SCAN run on AlCuSeTe (I212121) finished: computed band gap = 1.16 eV
PBEsol+SOC run on Co5PdCu2O2 (I4/mmm) finished: computed band gap = 0.00 eV
HSEsol run on Sn5Co2La4 (C2/m) finished: computed band gap = 0.00 eV
r2SCAN+SOC run on ZnAuTi4C2 (P-6m2) finished: computed band gap = 0.00 eV
HISS run on Bi2AgSe3Cl (P21/m) finished: computed band gap = 1.24 eV
DFT (PBEsol) run on IrTa4 (I4/m) finished: computed band gap = 0.00 eV
DFT (PBEsol) run on GaMn2 (I4/mmm) finished: computed band gap = 0.00 eV [expt.: GaMn2 (tetragonal DO22, I4/mmm): band gap = 0 eV (a metal, no gap)]
HISS run on TiZr2N2(010) (C2/m), d_slab = 6.9 Å finished: computed band gap = 0.00 eV
HSE06 hybrid DFT run on Ga2NiBa(11-20) (R-3m), d_slab = 10.4 Å finished: computed band gap = 0.00 eV
DFT-LDA run on In2AlNP2 (Imm2) finished: computed band gap = 0.00 eV
DFT-LDA run on Sb4Se3Te3 (Immm) finished: computed band gap = 0.00 eV [expt.: Sb2Se1.5Te1.5 (alloy): optical gap = 0.09 eV (optical properties)]
N12 run on CeLi2N2(10-11) (P-3m1), d_slab = 5.4 Å finished: computed band gap = 1.09 eV
r2SCAN meta-GGA run on AlB2-type TiB2 (P6/mmm) finished: computed band gap = 0.00 eV [expt.: band gap = 0 eV (a metal, no gap)]
DFT-LDA run on PdCo2Sc3 (P4/mmm) finished: computed band gap = 0.00 eV
r2SCAN+rVV10 run on CrMgRbBr6 (P312) finished: computed band gap = 2.28 eV
HSE06 hybrid DFT run on Mo3TaTi2(110) (P4mm), d_slab = 4.4 Å finished: computed band gap = 0.00 eV
r2SCAN meta-GGA run on V4Mo3 (R-3m), (0001) surface, 6.2 Å film finished: computed band gap = 0.00 eV
GW (G0W0 from HSE06) run on CsNaCuP (P21/m) finished: computed band gap = 1.55 eV
r2SCAN meta-GGA run on Al4PdSi (R-3m) finished: computed band gap = 0.00 eV
HSE06 hybrid DFT run on Sc2YSb3(100) (I4/mmm), d_slab = 8.4 Å finished: computed band gap = 0.00 eV
DFT (PBEsol) run on Ti3Co2Al3 (P-62m), (10-10) surface, 17.4 Å film finished: computed band gap = 0.00 eV
GW (G0W0 from r2SCAN) run on HgCdPdK2Cl8 (Cm) finished: computed band gap = 4.28 eV
HISS run on Bi2SnBa2(100) (Cmc21), d_slab = 4.7 Å finished: computed band gap = 1.44 eV
HSE12s run on BiCdKCl6(11-20) (P312), d_slab = 10.4 Å finished: computed band gap = 4.43 eV
r2SCAN meta-GGA run on CuZrSi2(100) (P4/nmm), d_slab = 3.7 Å finished: computed band gap = 0.00 eV
r2SCAN meta-GGA run on Be2SnGeP4 (I-4) finished: computed band gap = 1.19 eV
rVV10 run on MoZrPdSe6 (Cm), nanosheet, layer number N = 1 finished: computed band gap = 0.00 eV
r2SCAN meta-GGA run on SnAuCu(100) (I4/mmm), d_slab = 4.1 Å finished: computed band gap = 0.00 eV
DFT (PBEsol) run on AgCo4Ru3 (P1) finished: computed band gap = 0.00 eV
r2SCAN+SOC run on Pt3Rh (Pm-3m) finished: computed band gap = 0.00 eV
HSE06 hybrid DFT run on ZrS2, (001)-oriented film, about 13 Å thick, with tellurium in place of the outermost sulfur (remark: doubtful: the gap is so narrow that the bands may be crossed or inverted) finished: computed band gap = 0.13 eV
HSE06 hybrid DFT run on ZnCd4STe4(11-20) (R3m), d_slab = 6.6 Å finished: computed band gap = 2.31 eV